monoclinic Al$_2$Au$_5$Zn$_2$ (C2/m, no. 12), (001) slab, film thickness 5.2 Å; r²SCAN; theoretical VBM–CBM gap 0.00 eV
monoclinic GeO$_2$ (C2/m, no. 12); HSE06; theoretical VBM–CBM gap 4.21 eV; vs expt.: GeO2 (rutile, P42/mnm): band gap 4.68 eV